compound, system, functional, remark, "Zn 2p3/2 binding energy (referenced to the vacuum level of the adsorbate-free surface, calibrated to one measured line) [eV]"
"fluorinated wurtzite ZnO(10-10), with 11.9 F per nm²", "surface Zn atom (bonded to 3 F and O, and to O of the adsorbate; 1.3 Å below the adsorbate-free surface's top heavy atom) beside intact adsorbed acetic acid, coverage 0.75 per nm²", r2SCAN ΔSCF on r2SCAN+rVV10 geometries, "its lab check passed, but had no case like this; the surface is metastable, as it has a lower form; its calibration, in a metal, may not carry over", 1028.39